Simulation summary

Co(0001) with a terrace Cl density of 4.8 per nm², etch step *CoCl + *Cl → CoCl2(g) (the Co is an adatom, and takes Cl from the terrace), A = 0.84 nm² per surface cell / RPBE//r2SCAN+rVV10 (remark: not checked against measurements; a lower path may exist; the open-shell product is less sure; the saddle may be that of another motion) / overall activation barrier including product desorption (maximum energy increase from any state to a subsequent one) 1.68 eV
aluminium nitride, Zn-H pair (Zn_{Al}–H_{i}), charge +1, spin 1/2, about Cs symmetry, nucleus: Al with 4 N at 1.88 to 1.90 Å, 4.94 Å from the atom with the most spin, mean of 2 alike / r2SCAN on HSE06 geometries / ²⁷Al quadrupolar coupling constant -1.81 MHz / atomic spin population (Voronoi partitioning) 0.005 electrons
aqueous oxidation of the Si-H bond of Si(SiH3)(NH2)(OH)-H (a cluster model of silicon with nitrogen) by HO2⁻, stepwise oxidative pathway, 1 M etchant, 3 added explicit waters / ωB97M-V/SMD//B3LYP-D4 (remark: this method missed its lab check; probably overstates the barrier, as another protonated group would leave first; B3LYP-D4 and ωB97M-V disagree, so the saddle may be misplaced; probably too high, as this functional overestimates saddles with a long O-O bond) / Gibbs free energy barrier at 25 °C (largest rise from the reactants or any preceding minimum, including off-path minima) 65.2 kJ mol⁻¹ / log10 of the Eyring rate constant per bond (s⁻¹) at 25 °C and 1 M etchant 1.4
NH2/NH-terminated β-Si3N4(0001) (6.0 NH2/nm², 6.0 NH/nm²), etch step (*N)2(*NH)SiF + HF(g) → (*N)2SiF2···*NH2 (HF adding across the Si-N back bond (to *NH); biaxially strained by +2%), 1.56 nm² slab model / transition-state theory on HSE06-D3(BJ)//r2SCAN+rVV10 with a ωB97M-V cluster correction (remark: r2SCAN+rVV10 missed its lab check on barriers; a higher saddle may lie on the way) / log10 of the forward rate constant (s⁻¹) at 25 °C, starting from the adsorbed reactant -11.8 / log10 of the forward rate constant (s⁻¹) at 250 °C, starting from the adsorbed reactant -1.4 / log10 of the forward rate constant (s⁻¹) at 600 °C, starting from the adsorbed reactant 4.1
metallic rhodium in Fm-3m, randomly distributed substitutional Mo on Rh sites, 2.9 defects per 100 lattice sites / LDA on PBEsol geometries / DOS at EF 1.2 states/(eV atom)
Zn-substituted polar orthorhombic Hf0.5Zr0.5O2 with Zn on 3.12% of cation sites and 1.56% of the O sites vacant to compensate it, (001) film, biaxial strain ε = +2%, one quasi-random cation arrangement in a Zr16Hf15ZnO63 cell / r2SCAN+rVV10 / mean polar shift of the anions from ideal fluorite positions 0.247 Å
bond-breaking step HCOOH* → HCOO* + hydrogen adatom on molybdenum (110) with a preadsorbed N(CH3)2 density of 2.7 nm⁻², lateral cell area: 1.12 nm² / harmonic transition-state theory on r2SCAN+rVV10//rev-vdW-DF2 (remark: the same calculation in rev-vdW-DF2 missed its lab check on clean surfaces' barriers; any barrier to entering the layer is left out) / log10 of the reactive sticking coefficient at 300 °C, neglecting site blocking by the layer 0.0
Hf0.5Zr0.5O2 (Pca2₁) doped with Ti at 12.5% of the cation sublattice, (111) film with εxx = εyy = 0% in the film plane, one Hf14Zr14Ti4O64 SQS supercell, all polar units switched together via the tetragonal phase / r2SCAN+rVV10 (remark: the tetragonal structure is distorted) / volume per cation at the transition state 33.34 Å3 / calculated energy gap (at the transition state) 3.39 eV
N(CH3)3* dissociation to CH3N(CH2)CH3* + H* on the (110) face of Al-terminated D0₂₃ (ZrAl3-type) ZrAl3 / harmonic transition-state theory on r2SCAN+rVV10//rev-vdW-DF2 (remark: the same calculation in rev-vdW-DF2 missed its lab check on barriers) / log10 of the forward rate coefficient in s⁻¹ at 200 °C -1.9 / log10 of the forward rate coefficient in s⁻¹ at 300 °C 0.6 / log10 of the forward rate coefficient in s⁻¹ at 400 °C 2.4 / lg(k_rev/s⁻¹) at 300 °C, site-normalised, unit coverages -1.7 / log10 of the probability of reaction per surface impingement from the gas at 300 °C -5.7
MgZn7Se8 in F-43m, As replacing Se, site 16e of an ordered alloy, 4 Zn neighbours, ⟨d⟩ = 2.47 Å / r²SCAN / Bader charge of the As atom in charge state +1 -0.42 e / Bader charge of the As atom in charge state 0 -0.67 e / Bader charge of the As atom in charge state -1 -0.83 e
SiO2 on Si(001) under 1.5% biaxial compression, O atom (bonded to 2 Si at 1.60 to 1.64 Å with an angle of 142°; 2.7 Å from the defect's centre; 1.7 Å into the Si from the interface) at interstitial O (charge 0; 0.1 Å into the Si from the interface) in a stack / r2SCAN ΔSCF on HSE06 geometries (remark: atoms' shifts narrowly missed their lab check; one small model of the interface) / O 1s core-level shift (CLS) referenced to the same atom in the defect-free cell 0.30 eV
HfO2(-111) (monoclinic), bare slab with 0.8 HF per nm² added, recoil ejection of F from the surface, 8.47 eV F recoil perpendicular to and away from the surface, site 0.81 Å below the outermost atom, 2 F–Hf surface bonds, cell area 1.31 nm², 0 K, one run / r2SCAN molecular dynamics (remark: the fragment may still share charge with the slab where its flight was stopped) / potential energy gain after 54.76 fs 5.98 eV
bare Ti(0001), O atom (in OH; bonded to H, and to 3 Ti of the surface) of the adsorbed product of the step H2O → OH* + H* (H2O dissociates at a bond to H), coverage 0.84 per nm² / PBEsol ΔSCF on r2SCAN+rVV10 geometries (remark: not checked against measurements; the product may have lower forms) / shift in O 1s core ionisation energy (binding energy plus adsorbate-free surface work function) relative to oxygen attached to 2 H in H2O gas -2.57 eV
gallium(III) nitride, Ca-Mg pair (Ca_{Ga}–Mg_{Ga}), charge 0, spin 1, about C1 symmetry, nucleus: Mg with 4 N at 2.00 to 2.09 Å, part of the defect, 2.09 Å from the atom with the most spin / PBEsol on HSE06 geometries (remark: the isotropic part lacks core polarization) / A_iso(²⁵Mg) 1.67 MHz / ²⁵Mg axial hyperfine parameter b (A∥ = a + 2b) -0.13 MHz
(110) surface of NiF2, reaction Ni* + 2 F* + Si(CH3)3(OCH3)(g) → Ni vacancy + NiF(OCH3)(g) + SiF(CH3)3(g) at a top Ni atom (originally bonded to 5 F), A = 1.20 nm² per surface cell / HSE06-D3(BJ)//r2SCAN+rVV10 (remark: r2SCAN+rVV10 missed its lab check on which materials etch) / ΔE_rxn per atom removed (overall reaction) 4.75 eV
B in a subsurface interstitial site of stepped Ru(10-15), B areal density 1.0 nm⁻², energetically preferred site in the top 2.15 Å of the solid / rev-vdW-DF2 (remark: this method missed its lab check on pure metals) / solution energy of boron with respect to gaseous BH3 less 3/2 H2 (exothermic negative) -0.89 eV / energy relative to the adsorbed state B* 0.97 eV
MgO(111) surface carrying 13.1 bridging OH groups per nm², band of the bend of OH bonded to three Mg (mixed with the bend of OH bonded to Hf and three Mg; the 3rd highest in wavenumber of 4 such; 3 modes per cell) at the reacting site after the step O-H* + Hf(NMe2)4 → O-Hf(NMe2)3* + HNMe2, A_cell = 0.9 nm² / GGA-PBEsol (remark: such values missed their lab check in r2SCAN+rVV10; the product may have lower forms) / intensity-weighted average harmonic wavenumber 776 cm^-1
a free-standing (010) film of 6 cation layers cut from polar orthorhombic (Pca21) ZrO2, polar axis c, with 1 × (O replaced by NH) on each face per 27 Å² cell / r2SCAN+rVV10 (remark: not checked against measurements; the bare film is only metastable; sensitive to the arrangement of H) / ionisation energy minus that of the adsorbate-free film (taken from the bulk valence band edge, mean of both sides) -0.84 eV
indium gallium oxide (amorphous, 1 In per 2 Ga), Ga atom (bonded to 5 O; to 4 O without the defect; 3.45 Å from the defect) at an O vacancy holding two H (charge +2; as one H on metal and a hydroxyl; the missing O was bonded to 2 In and 1 Ga; nearest metals Ga at 1.9 Å, In at 2.3 Å, In at 2.4 Å, In at 3.4 Å and Ga at 3.5 Å) / r²SCAN (remark: such values missed their lab check; a learned potential made the glass; includes a lasting rearrangement of the glass) / ⁷¹Ga quadrupole coupling constant (C_Q) -12.1 MHz / ηQ 0.70
ScAl in Pm-3m, Co replacing Al / optB86b-vdW on r2SCAN geometries (remark: not checked against measurements) / Co impurity formation energy, referenced to bulk Co and bulk Al 0.30 eV
nickel monosilicide in Pnma, iodine trapped by the silicon vacancy, I coordinated by 6 Ni and 3 Si / r²SCAN / ħω_min of the three I normal modes (frozen host) 19 meV / energy quantum of the second-highest of the three localised iodine vibrations with the host held fixed 22 meV / ħω_max of the three I modes (fixed host) 22 meV
clean β-Ga2O3(010) surface, Cl atom (in CH3AlCl; bonded to Al, and to Ga of the surface) of reacted AlMe2Cl (split into CH3AlCl (on Ga and O) and CH3 (on Ga)), adsorbed at an areal density of 0.73/nm² / r2SCAN ΔSCF on r2SCAN+rVV10 geometries (remark: its lab check passed, but had no case like this; the surface is metastable, as it has a lower form; other products may be lower) / BE(Cl 2p3/2) relative to E_vac of the surface prior to adsorption (single-line experimental calibration) 205.88 eV
regular Si-O bond near the a-HfO2/a-SiO2 interface, 1.3 Å into the amorphous SiO2 from interface 1, total charge 0, reaction: among the atoms of Si-O + HCl, a step that breaks Cl-H and forms O-H and Si-Cl / HISS (remark: one path at one site in one model; not checked against measurements) / reaction energy 2.61 eV
amorphous In-Ga-Zn-O (In:Ga:Zn = 4:2:3), O atom (bonded to 3 In and 1 Zn; 2.85 Å from the defect) at an O vacancy holding one H (charge -1; as H on metal; the missing O was bonded to 1 In, 1 Ga and 1 Zn; nearest metals Ga at 1.8 Å, Zn at 2.5 Å, In at 2.6 Å, Zn at 3.0 Å and In at 3.5 Å) / LAK on r2SCAN geometries (remark: such values missed their lab check; a learned potential made the glass; it may ionize in a larger cell; metals trap two of the electrons, and in HSE06 such forms are almost never as stable as charge +1) / ¹⁷O C_Q -1.91 MHz